With r2SCAN+rVV10, we obtain for the band of the skeletal bend at N bonded to two C and Hf (mixed with the motion of the slab's own bonds; skeletal bend at Hf bonded to three N and two Si; 2 modes per cell) at the reacting site after the step Hf(NEtMe)4 → Hf(NEtMe)3* + NEtMe* on bare Si(100), with buckled dimers (p(2×2)) (1.2 nm² cell) (remark: not checked against measurements; this method's intensities are noisy on Si and Ge, and weak ones by twofold or more; the product may have lower forms) an infrared intensity (per cell, field normal to the surface) of 2.2 km/mol.